AuCrTe2 (R-3m), (11-20) surface, 3.9 Å film by GGA-PBEsol => electronic density of states near the Fermi level (within about 0.2 eV) 0.398 states/eV per atom, spin polarization ratio near the Fermi energy 100 %, largest single-site spin moment (m_max) 3.098 Bohr magnetons
Ta2NbSiC4 (P3m1), (11-20) surface, 8.2 Å film by SOGGA => electronic density of states near the Fermi level (within about 0.2 eV) 0.427 states/eV per atom
(110)-oriented MgAgSn surface (F4̄3m), t_film = 4.6 Å by MS-B86bl (remark: doubtful) => electronic density of states near the Fermi level (within about 0.2 eV) 0.559 states/eV per atom
Ag8Cu, (100) film, about 9 Å thick ({731} on the underlying cubic axes) by r²SCAN => electronic density of states near the Fermi level (within about 0.2 eV) 0.257 states/eV per atom
(0001)-oriented hexagonal UPt₃ surface, t_film = 5.0 Å by PBEsol+SOC (remark: doubtful) => electronic density of states near the Fermi level (within about 0.2 eV) 1.790 states/eV per atom, largest single-site spin moment (m_max) 1.118 Bohr magnetons, magnitude of the largest atomic orbital magnetic moment 1.360 Bohr magnetons
(001)-oriented CaLaSe₂ surface (I4₁/amd), t_film = 17.8 Å by HSE (remark: doubtful: the k-mesh, or the interpolation on it, may be too coarse) => electronic density of states near the Fermi level (within about 0.2 eV) 0.264 states/eV per atom
(110)-oriented Au₄Ag₃Al surface (P4/mmm), t_film = 6.3 Å by GGA-PBEsol (remark: doubtful) => electronic density of states near the Fermi level (within about 0.2 eV) 0.301 states/eV per atom
(100)-oriented MgPt₅Pd₂ surface (I4/mmm), t_film = 5.8 Å by GGA-PBEsol => electronic density of states near the Fermi level (within about 0.2 eV) 1.396 states/eV per atom
BaSr2Mg2In2 (R-3m), (11-20) surface, 10.4 Å film by GGA-PBEsol => electronic density of states near the Fermi level (within about 0.2 eV) 0.763 states/eV per atom
(100)-oriented RuCo₂CuAl₄ surface (I4/mmm), t_film = 7.9 Å by HSE => electronic density of states near the Fermi level (within about 0.2 eV) 0.266 states/eV per atom, spin polarization ratio near the Fermi energy -11.39 %, largest single-site spin moment (m_max) 1.646 Bohr magnetons
(101)-oriented Ta₄VMn₅ surface (P4/mmm), t_film = 5.9 Å by r²SCAN+rVV10 => electronic density of states near the Fermi level (within about 0.2 eV) 0.708 states/eV per atom
(010)-oriented Ta₃W₂Mo₂ surface (P1̄), t_film = 11.9 Å by HSE => electronic density of states near the Fermi level (within about 0.2 eV) 0.564 states/eV per atom
(112̄0)-oriented BaLaTe₂ surface (R3̄m), t_film = 9.3 Å by r²SCAN => electronic density of states near the Fermi level (within about 0.2 eV) 0.551 states/eV per atom
(101)-oriented Ti₅Te₄ surface (I4/m), t_film = 13.8 Å by LDA => electronic density of states near the Fermi level (within about 0.2 eV) 1.010 states/eV per atom
HfFeRhAl, (110) film, ≈9 Å thick, Al → Ga substitution at the outermost Al sites by r²SCAN => electronic density of states near the Fermi level (within about 0.2 eV) 0.452 states/eV per atom, spin polarization ratio near the Fermi energy -7.28 %, largest single-site spin moment (m_max) 2.283 Bohr magnetons
Sr₂Bi₃ (Immm) by LDA => electronic density of states near the Fermi level (within about 0.2 eV) 0.486 states/eV per atom
(100)-oriented Sn₄PSe₃ surface (I4/mmm), t_film = 8.7 Å by HSE => electronic density of states near the Fermi level (within about 0.2 eV) 0.167 states/eV per atom
(001)-oriented PdAu₂In₆ surface (Immm), t_film = 20.6 Å by GGA-PBEsol => electronic density of states near the Fermi level (within about 0.2 eV) 0.419 states/eV per atom
YTi2Rh2 (I4/mmm), (100) surface, 8.4 Å film by HSE => electronic density of states near the Fermi level (within about 0.2 eV) 0.919 states/eV per atom
FePd₃Cu (Cmcm) by MS-B86bl => electronic density of states near the Fermi level (within about 0.2 eV) 0.516 states/eV per atom, spin polarization ratio near the Fermi energy -39.90 %, largest single-site spin moment (m_max) 3.377 Bohr magnetons
(110)-oriented Sr₃Ca₄Zn surface (P4/mmm), t_film = 8.2 Å by HSE => electronic density of states near the Fermi level (within about 0.2 eV) 0.997 states/eV per atom
(110)-oriented Ti₂TaSn surface (P4/mmm), t_film = 7.2 Å by r²SCAN => electronic density of states near the Fermi level (within about 0.2 eV) 0.948 states/eV per atom
Ta2Ru (P4/mmm), (110) surface, 9.0 Å film by r²SCAN+D3(BJ) => electronic density of states near the Fermi level (within about 0.2 eV) 0.870 states/eV per atom
(101̄0)-oriented Mg₃Y₃IrPt₂ surface (P6̄2m), t_film = 12.6 Å by HISS => electronic density of states near the Fermi level (within about 0.2 eV) 0.486 states/eV per atom
RuPt5 (P4/mmm) by v2-sregTM => electronic density of states near the Fermi level (within about 0.2 eV) 1.382 states/eV per atom
(100)-oriented Nb₂MoGa₂ surface (P4/mbm), t_film = 6.7 Å by HSE => electronic density of states near the Fermi level (within about 0.2 eV) 0.600 states/eV per atom
Y₃PdAg₂ (P3̄m1) by r²SCAN => electronic density of states near the Fermi level (within about 0.2 eV) 0.617 states/eV per atom
La₃Ni₃Ge₂, (001) film, thickness t ≈ 8 Å (ordered-cell indices) by r²SCAN => electronic density of states near the Fermi level (within about 0.2 eV) 0.884 states/eV per atom
MoPt3 (I4/mmm), (100) surface, 5.8 Å film by GGA-PBEsol => electronic density of states near the Fermi level (within about 0.2 eV) 1.228 states/eV per atom
(010)-oriented PtPd₅ surface (C2/m), t_film = 8.2 Å by GGA-PBEsol => electronic density of states near the Fermi level (within about 0.2 eV) 2.223 states/eV per atom
CaZnPb (P63mc), (11-20) surface, 11.8 Å film by LDA => electronic density of states near the Fermi level (within about 0.2 eV) 0.205 states/eV per atom
(111)-oriented WO₂ surface (Fm3̄m), t_film = 14.1 Å by HSE12s => electronic density of states near the Fermi level (within about 0.2 eV) 1.168 states/eV per atom